{"compound": "celestine (SrSO₄)", "space_group": "Pnma", "system": "substitutional Tm impurity at the Sr site (TmSr)", "method": "HSE06", "remark": "4f levels left out", "(+/−) transition level above the valence band [eV]": 5.15, "(+/−) transition level below the conduction band [eV]": 2.94, "(−/3−) transition level above the valence band [eV]": 6.20, "(−/3−) transition level below the conduction band [eV]": 1.89}
{"compound": "LiCuO", "space_group": "I4/mmm", "system": "substitutional Zn impurity at the Cu site (ZnCu)", "method": "HSE06", "(+/0) donor level above the valence band [eV]": 1.60, "(+/0) donor level below the conduction band [eV]": 0.69, "(0/−) acceptor level above the valence band [eV]": 2.01, "(0/−) acceptor level below the conduction band [eV]": 0.28}
{"compound": "MgCdSe₂", "space_group": "P3m1", "system": "substitutional vanadium impurity at the Mg site", "method": "HSE06", "(+/0) donor level above the valence band [eV]": 1.28, "(+/0) donor level below the conduction band [eV]": 1.08}
{"compound": "AuAlTe₂", "space_group": "Ibam", "system": "substitutional Si impurity at the Al site (SiAl)", "method": "HSE06", "(+/0) donor level above the valence band [eV]": 1.27, "(+/0) donor level below the conduction band [eV]": 0.13}
{"compound": "CsErZnSe₃", "space_group": "Cmcm", "system": "Se vacancy (VSe), site 8f at 0 0.38 0.56", "method": "DD-RSH-CAM", "remark": "further charges may be stable; 4f levels left out", "(2+/+) double donor level above the valence band [eV]": 1.69, "(2+/+) double donor level below the conduction band [eV]": 1.96, "(+/0) donor level above the valence band [eV]": 1.82, "(+/0) donor level below the conduction band [eV]": 1.83}
{"compound": "Y₆MoO₁₂", "space_group": "R3̄", "system": "substitutional Nb impurity at the Mo site (NbMo)", "method": "r2SCAN with HSE06 band edges", "(0/−) acceptor level above the valence band [eV]": 0.91, "(0/−) acceptor level below the conduction band [eV]": 2.73}
{"compound": "alpha-quartz SiO₂", "space_group": "P3₂21", "system": "Al–S complex (AlSi–SO)", "method": "HSE06", "remark": "Al_Si–S_O(+3) may not be converged", "(3+/2+) triple donor level above the valence band [eV]": 0.46, "(3+/2+) triple donor level below the conduction band [eV]": 7.32}
{"compound": "CdBeSe2", "space_group": "Pna21", "system": "Se on Cd's site", "method": "r2SCAN with HSE06 band edges", "(2+/+) double donor level above the valence band [eV]": 0.15, "(2+/+) double donor level below the conduction band [eV]": 2.67, "(+/0) donor level above the valence band [eV]": 0.60, "(+/0) donor level below the conduction band [eV]": 2.21, "(0/−) acceptor level above the valence band [eV]": 1.80, "(0/−) acceptor level below the conduction band [eV]": 1.02}
{"compound": "Si₂ON₂", "space_group": "Cmc2₁", "system": "substitutional Ni impurity at the Si site (NiSi)", "method": "HSE06", "remark": "further charges may be stable", "(+/0) donor level above the valence band [eV]": 0.46, "(+/0) donor level below the conduction band [eV]": 6.13, "(0/−) acceptor level above the valence band [eV]": 1.10, "(0/−) acceptor level below the conduction band [eV]": 5.48, "(−/2−) double acceptor level above the valence band [eV]": 3.34, "(−/2−) double acceptor level below the conduction band [eV]": 3.25}
{"compound": "ThNBr", "space_group": "P4/nmm", "system": "substitutional Nb impurity at the Th site (NbTh)", "method": "HSE06", "(+/0) donor level above the valence band [eV]": 1.71, "(+/0) donor level below the conduction band [eV]": 1.92, "(0/−) acceptor level above the valence band [eV]": 3.29, "(0/−) acceptor level below the conduction band [eV]": 0.34}
{"compound": "LiTlS", "space_group": "P4/nmm", "system": "S on Tl's site", "method": "DD-RSH-CAM", "(+/−) transition level above the valence band [eV]": 0.76, "(+/−) transition level below the conduction band [eV]": 0.97}
{"compound": "Ca₄Si₂O₇F₂", "space_group": "P2₁/c", "system": "F vacancy (VF), site 4e at 0.43 0.51 0.6", "method": "HSE06", "remark": "further charges may be stable", "(+/0) donor level above the valence band [eV]": 4.73, "(+/0) donor level below the conduction band [eV]": 1.72, "(0/−) acceptor level above the valence band [eV]": 5.90, "(0/−) acceptor level below the conduction band [eV]": 0.56}
{"compound": "ScGa₃N₄", "space_group": "Cm", "system": "N vacancy (VN), site 2a at 0.06 0 0.71", "method": "HSE06", "remark": "further charges may be stable", "(3+/2+) triple donor level above the valence band [eV]": 0.69, "(3+/2+) triple donor level below the conduction band [eV]": 2.70, "(2+/+) double donor level above the valence band [eV]": 0.93, "(2+/+) double donor level below the conduction band [eV]": 2.46, "(+/0) donor level above the valence band [eV]": 2.83, "(+/0) donor level below the conduction band [eV]": 0.56}
{"compound": "monoclinic HfO₂", "space_group": "P2₁/c", "system": "Mg–Y complex (MgHf–YHf)", "method": "PBE0", "(0/−) acceptor level above the valence band [eV]": 1.40, "(−/3−) transition level above the valence band [eV]": 1.99}
{"compound": "CdSiAsP", "space_group": "I2₁2₁2₁", "system": "P vacancy (VP)", "method": "r2SCAN with HSE06 band edges", "remark": "further charges may be stable", "(3+/+) transition level above the valence band [eV]": 0.16, "(3+/+) transition level below the conduction band [eV]": 1.69, "(+/0) donor level above the valence band [eV]": 0.58, "(+/0) donor level below the conduction band [eV]": 1.26, "(0/−) acceptor level above the valence band [eV]": 0.80, "(0/−) acceptor level below the conduction band [eV]": 1.04}
{"compound": "LaY₇O₁₂", "space_group": "C2/c", "system": "substitutional Ni impurity at the Y site (NiY), site 8f at 0.22 0.25 0.72", "method": "HSE06", "(2+/0) transition level above the valence band [eV]": 1.10, "(2+/0) transition level below the conduction band [eV]": 4.47, "(0/−) acceptor level above the valence band [eV]": 1.35, "(0/−) acceptor level below the conduction band [eV]": 4.22, "(−/2−) double acceptor level above the valence band [eV]": 4.13, "(−/2−) double acceptor level below the conduction band [eV]": 1.44}
{"compound": "SrAg₂SiS₄", "space_group": "I222", "system": "substitutional P impurity at the Si site (PSi)", "method": "r2SCAN with HSE06 band edges", "remark": "further charges may be stable", "(+/−) transition level above the valence band [eV]": 0.94, "(+/−) transition level below the conduction band [eV]": 0.77}
{"compound": "β-Ga₂O₃", "system": "Ti–vacancy complex (TiGa–VGa)", "method": "PBE0", "(+/0) donor level above the valence band [eV]": 1.02, "(0/2−) transition level above the valence band [eV]": 2.09}
{"compound": "La₃AgSiSe₇", "space_group": "P6₃", "system": "substitutional N impurity at the Se site (NSe), site 6c at 0.11 0.59 0.72", "method": "r2SCAN with HSE06 band edges", "remark": "further charges may be stable", "(+/−) transition level above the valence band [eV]": 0.34, "(+/−) transition level below the conduction band [eV]": 2.02}
{"compound": "NbS₃-I", "system": "substitutional As impurity at the S site (AsS), site 2i at 0.04 0.13 0.84", "method": "DD-RSH-CAM", "(+/0) donor level above the valence band [eV]": 0.51, "(+/0) donor level below the conduction band [eV]": 0.60, "(0/−) acceptor level above the valence band [eV]": 0.98, "(0/−) acceptor level below the conduction band [eV]": 0.13}
{"compound": "AgIn(SO₄)₂", "space_group": "C2/m", "system": "O self-interstitial (Oᵢ)", "method": "r2SCAN with HSE06 band edges", "remark": "further charges may be stable", "(0/−) acceptor level above the valence band [eV]": 1.64, "(0/−) acceptor level below the conduction band [eV]": 2.67, "(−/2−) double acceptor level above the valence band [eV]": 3.41, "(−/2−) double acceptor level below the conduction band [eV]": 0.90}
{"compound": "Mg₂Si₂AsP₃", "space_group": "C2", "system": "antisite Si on the Mg sublattice (SiMg)", "method": "r2SCAN with HSE06 band edges", "(2+/+) double donor level above the valence band [eV]": 1.22, "(2+/+) double donor level below the conduction band [eV]": 0.71, "(+/0) donor level above the valence band [eV]": 1.55, "(+/0) donor level below the conduction band [eV]": 0.38}
{"compound": "Hf₂TiS₆", "space_group": "C2/m", "system": "Hf self-interstitial (Hfᵢ)", "method": "r2SCAN+rVV10 with HSE06 band edges", "remark": "further charges may be stable", "(4+/3+) transition level above the valence band [eV]": 1.23, "(4+/3+) transition level below the conduction band [eV]": 0.08, "(3+/2+) triple donor level above the valence band [eV]": 1.26, "(3+/2+) triple donor level below the conduction band [eV]": 0.04, "(2+/+) double donor level above the valence band [eV]": 1.29, "(2+/+) double donor level below the conduction band [eV]": 0.02}
{"compound": "bixbyite Sc₂O₃", "system": "vacancy–vacancy complex (VO–VO)", "method": "HSE06", "remark": "at or just beyond a band edge in HSE06", "(−/2−) double acceptor level above the valence band [eV]": 5.71, "(−/2−) double acceptor level below the conduction band [eV]": -0.01}